Computed values

compound & space group & system & theory & density of states within about 0.4 eV of the Fermi level [states/eV per atom] \\
\hline
Hf3NbS8 & P2/m & neutral Hf vacancy (site 1 of 3), 24-atom cell & DFT-PBEsol & 0.549 \\
A15 Mo3Ge & Pm-3n & - & DFT-PBE & 0.525 \\
Hf2ZrTi2N5 & Imm2, orthorhombic & C substitutional on N (site 4 of 5), 20% C & vdW-DF-C09 & 0.343 \\
CaPt5 & P6/mmm, hexagonal & - & DFT-PBEsol & 0.646 \\